DFT results

| Compound | Space group | System | Functional | Remark | Result |
|---|---|---|---|---|---|
| Al$_{3}$Ti | I4/mmm, #139 | Ti randomly substituted for Al, tetragonal D022, Al-site defect fraction 4%, equivalent to 3.1 in every 100 lattice sites | DFT (PBEsol) | - | density 3.49 g/cm³; volume change from the perfect crystal with as many sites (uncertain by 0.5 points or more) 0.5 % |
| Zr in place of one Ir atom 0.3 Å below the Al/Ir-terminated IrAl(110) surface | - | - | rev-vdW-DF2 | this method missed its lab check on pure metals | substitution energy (Zr taken from solid Zr, Ir returned to solid Ir) 0.09 eV; segregation energy (from the like site 4.4 Å deep, negative if this site is favored) -2.03 eV |
| gas-phase ion-pair formation e⁻ + SiH3(NsBu2) → SiH2(NsBu2)⁺ + H⁻ + e⁻ | - | - | ωB97M-V//ωB97X-D3(BJ) | not checked against measurements | thermochemical threshold energy at 0 K 8.88 eV |
| unsupported 6-cation-layer (001) slab cleaved from ferroelectric o-ZrO$_{2}$ (Pca21) | - | P ∥ c, NH$_{2}$⁻(ads) on the P+ face and H⁺(ads) on the P− face, 1 of each per 27 Å² cell | one-shot HSE06 on r2SCAN+rVV10 orbitals and geometries | not checked against measurements; sensitive to the arrangement of H; the k-mesh can miss a band edge | ionisation energy (polarization's positive face) 5.88 eV; ionisation energy (polarization's negative face) 7.22 eV; electron affinity (polarization's positive face) 1.19 eV; electron affinity (polarization's negative face) 2.53 eV; theoretical band gap (counting any surface states) 4.69 eV |
| CSi | F-43m, #216 | mode I cleavage on (111), complementary Si- and C-terminated surfaces, initial interplanar distance 1.89 Å at the cleavage plane | PBEsol on rescaled r2SCAN geometries | not checked against measurements; may depend on the slab's thickness | relaxed work of separation (both faces together, in the 1×1 cell) 7.34 J/m²; rigid work of separation (both faces together, unrelaxed) 7.86 J/m² |
| cubic AsB | F-43m, #216 | silicon substitutional on boron, atoms exchanged with reservoirs of the pure elements | rev-vdW-DF2 with HSE06 band edges | not checked against measurements | formation energy with Fermi level in mid gap 1.79 eV; most stable charge with Fermi level in mid gap 1 e |
| a-HfO$_{2}$ (6.7 OH/nm²) | - | reaction BCl3 → BCl2* + Cl*, 1.19 nm² supercell | optB88-vdW//r2SCAN+rVV10 | r2SCAN+rVV10 missed its lab check on barriers; one patch of a glass that a learned potential made; other bonds change too | transition-state energy (relative to the separated reactants) -1.98 eV |
| amorphous InGaZnO4 of low density (5.24 g/cm³) | - | O atom (bonded to 1 In, 1 Ga and 1 Zn; 3.16 Å from the defect) at an O vacancy holding two H (charge 0; as two H on metals; the missing O was bonded to 2 In and 2 Zn; nearest metals In at 1.9 Å, In at 2.2 Å, Zn at 2.3 Å, Zn at 2.3 Å and Ga at 3.4 Å) | DFT (r2SCAN) | not checked against measurements; a learned potential made the glass; with the core hole its sign may differ | initial-state O 1s binding-energy shift (relative to its element's mean in the defect-free film) -0.14 eV; initial-state O 1s binding-energy shift (relative to the same atom without the defect) -0.09 eV |
| rutile SnO$_{2}$(110), hydroxylated with 4.7 terminal OH/nm² and 4.7 bridging OH/nm² | - | reaction OH* + CF3COOH → O2CCF3* + H2O (surface group's replacement), 1.29 nm² surface cell | r2SCAN+rVV10 | sensitive to the slab's thickness | Bader charge of the reacting Sn atom at the transition state 2.59 e; Bader charge of the reacting H atom at the transition state 0.65 e |
| monoclinic (P21/c) ZrO2 with Gd on 3.12% of the cation sites and F on 1.56% of the anion sites | - | stress-free, one quasi-random Zr31GdO63F cell | r2SCAN+rVV10 | not checked against measurements | mean optical permittivity 4.84 |
| hydroxylated (101) surface of α-cristobalite SiO$_{2}$, 4.9 OH nm⁻², all single silanols | - | reaction O-ZrCl3* + H2O + H2O → O-ZrCl2(OH)* + HCl + H2O (co-reactant's ligand exchange; following O-H* + ZrCl4 → O-ZrCl3* + HCl; the grafted Zr is bonded to one O and one OH of the surface), 1.63 nm² surface cell | r2SCAN+rVV10 | - | length of the new Zr-O bond in the product 1.89 Å |
| polar orthorhombic (Pca21) Hf0.5Zr0.5O2 with Gd on 6.25% of the cation sites and compensating vacancies on 1.56% of the O sites | - | clamped to the polar phase's (111) plane at +2% biaxial strain, in its own lowest orientation, one quasi-random Hf15Zr15Gd2O63 cell | DFT-LDA | not checked against measurements | energy relative to the polar Pca21 film 0.0 meV per formula unit |
| zinc blende GeSi | F-43m, #216 | copper substitutional on silicon, an ordered alloy, charge 0, spin 1/2, about Cs symmetry, nucleus: Si with 4 Ge at 2.40 Å, 6.07 Å from the atom with the most spin | hybrid DFT (HSE06) | not the lowest state that a search found; not HSE06's ground state; probably depends on the cell's size; a mean over unlike nuclei or directions; sensitive to the k-mesh | net spin on the atom (in its Voronoi cell) 0.015 electrons; net s spin on the atom (in its PAW sphere) 0.001 electrons; net p spin on the atom (in its PAW sphere) 0.006 electrons; net d spin on the atom (in its PAW sphere) 0.001 electrons |
| polar orthorhombic (Pca21) HfO2 with Al on 6.25% of the cation sites and compensating vacancies on 1.56% of the O sites | - | (111) film at -1% biaxial strain, one quasi-random Hf30Al2O63 cell | DFT (PBEsol) | not checked against measurements | lattice constant a 5.197 Å; lattice constant b 4.989 Å; lattice constant c 5.006 Å |
| MoF$_{5}$(H$_{2}$O)⁻ (aq) | - | octahedral structure, 2S + 1 = 3 | B3LYP-D4/C-PCM with 12 explicit outer waters | - | mean bond length from Mo to F 1.957 Å; mean bond length from Mo to water 2.121 Å; number of hydrogen bonds donated to the outer waters 2; number of hydrogen bonds accepted from the outer waters 5 |
| gas-phase dissociative electron attachment e⁻ + SiH2(OEt)2 → SiH(OEt)2 + H⁻ | - | - | r2SCAN-D4//ωB97X-D3(BJ) | not checked against measurements | thermochemical threshold energy at 0 K 3.14 eV |